Simulation summary

Task: estimate the DFT-PBE result for hexagonal ordered FeSe<sub>0.5</sub>Te<sub>0.5</sub>(11-20) surface (P-6m2, No. 187) (8.0 Å film).
Answer: mean nearest-neighbor separation 2.523 Å, film thickness (nucleus to nucleus) 9.092 Å and min. internuclear distance 2.433 Å

Task: estimate the MACE-MPA-0 (machine-learned potential) result for the (0001) surface of alpha-Ti (P63/mmc) (13.9 Å film).
Answer: surface energy γ 1.9 J/m^2
In the lab, Ti (P63/mmc) shows a mean surface energy of 1.7 J/m².